First-principles data

Q: What does HSE give for Ga substituting for Sn (8-fold site) in Rh5Sn3 [Cmmm] (1 in 12)?
A: The energy of substitution is -0.3 eV.

Q: What does GGA-PBEsol give for the (010) surface plane of Sr2ScZrO6 [P21/c] (8.7 Å thick layer)?
A: The γ_surf is 1.1 J/m2.

Task: estimate the HSE result for CaMoSiO5 [C2/c].
Answer: theoretical largest eigenvalue gap in the neighborhood of the Fermi level 1.958 eV, theoretical ε(lowest unoccupied) − ε(highest occupied) 1.174 eV and highest spin moment of any atom 1.216 Bohr magnetons

Task: estimate the DD-r²SCANH result for a gallium-on-aluminum substitution (GaAl) (site 3 of 4) in ScAlN2 [Pm] (site fraction 1/8).
Answer: theoretical largest eigenvalue gap in the neighborhood of the Fermi level 4.992 eV and theoretical ε(lowest unoccupied) − ε(highest occupied) 4.992 eV

Task: estimate the DFT-LDA result for a nickel-on-cobalt substitution (NiCo) (site 4 of 4) in RhCo3 [R-3m] (x_Ni = 16.7%).
Answer: density of states within about 0.4 eV of the Fermi energy 1.462 states/eV per atom, spin polarisation near the Fermi level -25.00 %, total magnetization of the cell 8.589 Bohr magnetons and highest spin moment of any atom 1.654 Bohr magnetons

Task: estimate the r²SCAN result for a lanthanum-on-yttrium substitution (LaY) in YZn6Ga2 [P4/mmm] (site fraction 1/4).
Answer: density of states within about 0.4 eV of the Fermi energy 0.218 states/eV per atom

Q: What does SevenNet-l3i5 (machine-learned potential) give for an indium-on-cadmium substitution (InCd) (site 2 of 5) in Cd5Zn3S8 [P3m1] (site fraction 1/15)?
A: The energy of substitution is 0.1 eV.

Q: What does PET-OMat-S+D3(BJ) (machine-learned potential) give for a sheet of HfS2Br2 [C2/m] (2 layers)?
A: The cleavage energy is 0.3 J/m2.

Q: What does PET-OMat-S (machine-learned potential) give for NbWSi2C4 [P3m1]?
A: The elastic constant C44 is 55.46 GPa and the Voigt-Reuss-Hill Poisson ratio ν_VRH is 0.319.

Q: What does r²SCAN-L give for a platinum-on-nickel substitution (PtNi) (site 2 of 2) in RuNi4Si10 [C2/m] (site fraction 1/12) (remark: doubtful: it includes the strain energy of another functional's geometry)?
A: The energy of substitution is 0.0 eV.

Task: estimate the GGA-PBEsol result for Ca2AuGe2 [C2/m].
Answer: volume per atom 22 Å^3/atom

Task: estimate the r²SCAN+SOC result for the (110) surface plane of Nb3Ru4Al [P4/mmm] (10.8 Å thick layer).
Answer: work function 4.4 eV

Q: What does PET-OMat-S (machine-learned potential) give for the (010) surface plane of AcLaS4 [Cm] (7.7 Å thick layer)?
A: The γ_surf is 0.5 J/m2.

Q: What does TASK give for Be8Se5O3 [Cm]?
A: The effective mass of electrons is 0.43 m₀.

Q: What does GGA-PBEsol give for a silver-on-palladium substitution (AgPd) (site 4 of 4) in Zr2Pd9Zn [P4/mmm] (site fraction 1/36)?
A: The energy of substitution is 0.4 eV.

Q: What does r²SCAN give for a zinc-on-aluminum substitution (ZnAl) (next to 4 P) in InAl3P3Sb [R3m] (site fraction 1/12) (remark: doubtful: the moment doesn't fit the electron count, so bands are partly filled on this k-mesh)?
A: The theoretical largest eigenvalue gap in the neighborhood of the Fermi level is 0.831 eV and the theoretical ε(lowest unoccupied) − ε(highest occupied) is 0.000 eV.

Q: What does HISS give for the (110) surface plane of Ba5AuAg4 [P4/mmm] (5.6 Å thick layer) (remark: doubtful)?
A: The density of states within about 0.2 eV of the Fermi energy is 0.740 states/eV per atom.

Q: What does BEEF-vdW give for a ruthenium-on-iridium substitution (RuIr) in CaZrIr4Si4 [P4/mmm] (site fraction 1/12) (remark: doubtful: it includes the strain energy of another functional's geometry)?
A: The energy of substitution is 0.3 eV.

Task: estimate the r²SCAN+D3(BJ) result for an ultrathin sheet of BSe [P-3m1] (number of layers: 1).
Answer: cleavage energy 0.3 J/m2

Q: What does r²SCAN+rVV10 give for a neutral molybdenum monovacancy (VMo) (site 2 of 2) in NbMo2Se2Te4 [P3m1] (relative to the pure elements, supercell of 36 atoms)?
A: The formation energy E_f is 3.2 eV.

In the lab, undoped Si (diamond, Fd-3m) shows a band gap of 1.11 eV (298 K).
Task: estimate the HISS result for neutral hydrogen in an interstitial position (H_i) in Si [P2221] (supercell of 72 atoms).
Answer: theoretical largest eigenvalue gap in the neighborhood of the Fermi level 0.879 eV, theoretical ε(lowest unoccupied) − ε(highest occupied) 0.879 eV, total magnetization of the cell 1 Bohr magnetons and highest spin moment of any atom 0.177 Bohr magnetons

Task: estimate the r²SCAN result for neutral antisite tantalum on the tungsten sublattice (TaW) in Ta3W2 [I4/mmm] (25-site supercell, μ_W at the W-rich limit).
Answer: formation energy E_f 0.4 eV

Task: estimate the DFT-LDA result for the (100) surface plane of CoNbGe2 [P4/nmm] (7.4 Å thick layer) (remark: doubtful: it includes the strain energy of another functional's geometry).
Answer: γ_surf 2.1 J/m2

Q: What does r²SCAN give for ZrRhAs [F-43m]?
A: The K0 is 160 GPa.

Task: estimate the mBEEF result for AgGa4Al3 [C2/m].
Answer: theoretical energy gap 0.0 eV

Q: What does PBEsol+U give for the (100) surface plane of KLiZnO2 [C2/m] (9.3 Å thick layer)?
A: The ionization energy is 3.2 eV.

When SnO2 (rutile, P42/mnm) is measured, the formation enthalpy is -138.8 kcal/mol.
Task: estimate the GGA-PBEsol result for α-PbO2-type SnO2 [Pbcn].
Answer: E_form -1.7 eV per atom

Task: estimate the HSE result for ScAg2Zn [P4mm].
Answer: theoretical energy gap 0.0 eV

Task: estimate the r²SCAN result for a zinc-on-palladium substitution (ZnPd) in YPt5Pd2 [Pbam] (site fraction 1/8).
Answer: energy of substitution -0.9 eV

Q: What does HSE12s give for the (10-10) surface plane of AuCrTe2 [R-3m] (10.3 Å thick layer)?
A: The theoretical energy gap is 0.0 eV.

Task: estimate the r²SCAN+D3(BJ) result for N substituting for Se (site 3 of 4) in 6R-TaSe2 [R3m] (1 in 16).
Answer: energy of substitution 0.8 eV

Task: estimate the GGA-PBEsol result for a tellurium-on-antimony substitution (TeSb) in Al8PAs6Sb [Pmm2] (site fraction 1/4) (remark: doubtful).
Answer: energy of substitution 0.0 eV